Calculated properties

Within OFR2, P substituting for N in Fe3PtN (R-3m) (1 in 7) is found to have a DOS within ~0.4 eV of E_F of 0.787 states/eV per atom, a spin polarization near E_F of -63.32 %, a cell spin magnetic moment of 57.56 μB and a highest spin moment of any atom of 2.661 μB.
Ni3 V2 (Cmcm) was studied in HSEsol, where its DOS within ~0.2 eV of E_F equals 0.328 states/eV per atom, its spin polarization near E_F equals 20.34 % and its highest spin moment of any atom equals 0.927 μB.
Within DFT-HSE06, Au1 Mg2 Rh1 (P4/mmm) is found to have a DOS within ~0.2 eV of E_F of 0.237 states/eV per atom and a ⟨v_F⟩ of 7.475 10⁵ m/s.
An ultrathin sheet of Br1 I3 Mg2 (Pm) (1 layer thick) was studied in r2SCAN+D3(BJ) (remark: doubtful), where its CBM effective mass equals 0.41 mₑ.
Within OFR2, the neutral Zn vacancy (VZn) in Fe4 Ta1 Zn1 (F-43m) (supercell size: 24 atoms, reference: pure elements) (remark: doubtful: it includes the strain energy of another functional's geometry) is found to have a formation energy E_f of 2.7 eV.
Within vdW-DF3-opt2, a Pt1 Te5(100) slab (P2/m) (5.1 Å thick film) is found to have a WF of 5.1 eV.
Sc5Bi3O4S8 (Imm2) was studied in rev-vdW-DF2, where its ΔH_f equals -1.8 eV/atom.
a Bi1 Fr1 Na2(010) slab (Pmmn) (7.6 Å thick film) was studied in PET-MAD-S 1.6 (machine-learned potential), where its surface formation energy equals 0.2 J/m².
An ultrathin sheet of Mo1 S3 Se1 W1 (Pmn21) (3-layer slab) was studied in HSE06+D3, where its average nearest-neighbor distance ⟨d_NN⟩ equals 2.404 Å, its vertical distance between the top and bottom atoms equals 16.02 Å and its average spacing between adjacent layers equals 6.382 Å.
Sn-site Ga (GaSn) in Ag4 Se5 Sn2 (C2/m) (on 1 of 6 sublattice sites) was studied in DFT-HSE06, where its DOS within ~0.4 eV of E_F equals 0.356 states/eV per atom.
Within DFT-PBEsol, Fe1 Te2 Y6 (P-62m) is found to have a DOS within ~0.4 eV of E_F of 1.045 states/eV per atom, a spin polarization near E_F of -0.26 % and a highest spin moment of any atom of 1.080 μB.
Cu2 Pd1 Sn4 (R-3m) was studied in MACE-MPA-0 (machine-learned potential), where its min. optical phonon freq. at Γ (imag. as negative) equals 49.49 1/cm.
a Nb2 Ru1 Ta2(110) slab (I4/mmm) (6.8 Å thick film) was studied in r2SCAN+rVV10, where its DOS within ~0.2 eV of E_F equals 0.857 states/eV per atom.
Ga-site Zn (ZnGa) (site 5 of 5) in As4 Ga5 In1 Sb2 (P3m1) (on 1 of 15 sublattice sites) was studied in DFT-r2SCAN, where its unit-cell edge length a equals 4.156 Å, its c lattice constant equals 20.54 Å, its average distance from the dopant site to its 4 nearest neighbors equals 2.537 Å and its volume change per atom equals -0.529 %.
Within PET-OMAD-S (machine-learned potential), As1 In5 Sb4 (R-3m) is found to have a min. optical phonon freq. at Γ (imag. as negative) of 36.74 1/cm.
TlIn3Ga4C6 (Pm) was studied in DFT-PBEsol, where its V/N equals 15 A^3/atom.
an Al1 Ga1 In2 Te4(100) slab (I-42m) (12.4 Å thick film) was studied in DFT-r2SCAN, where its EA equals 4.9 eV.
Within PET-OMat-S (machine-learned potential), neutral Li in an interstitial position (Li_i) in Hf1 Nb1 Pt1 S6 (P3m1) (supercell size: 36 atoms, reference: pure elements) (remark: doubtful: it includes the strain energy of another functional's geometry) is found to have a formation energy E_f of -1.8 eV.
La3 O6 Sc1 Y2 (C2/m) was studied in mBEEF (remark: doubtful: it includes the strain energy of another functional's geometry), where its ΔH_f equals -3.1 eV/atom.
Within HSE12s, Co1 Ru3 (P-6m2) is found to have a DOS within ~0.4 eV of E_F of 0.718 states/eV per atom, a spin polarization near E_F of -14.67 % and a highest spin moment of any atom of 2.503 μB.
Vanadium-site Al (Al_V) in O4 Ti1 V1 (Pca21) (on 1 of 8 sublattice sites) was studied in optPBE-vdW, where its cell spin magnetic moment equals 6.001 μB and its highest spin moment of any atom equals 0.937 μB.
Within r2SCAN+rVV10, Sc-site Hf (HfSc) in Co1 Sc1 (Pm-3m) (on 1 of 16 sublattice sites) (remark: doubtful: the moment doesn't fit the electron count, so bands are partly filled on this k-mesh) is found to have a cell spin magnetic moment of 4.111 μB and a highest spin moment of any atom of 1.010 μB.
The (100) surface of Sr2Pt2Pd2P3 (I-4m2) (6.3 Å film) was studied in DFT-PBEsol, where its DOS within ~0.2 eV of E_F equals 0.526 states/eV per atom.
an As1 Na1 S2(001) slab (C2/c) (11.0 Å thick film) was studied in DFT-PBEsol, where its surface formation energy equals 0.2 J/m².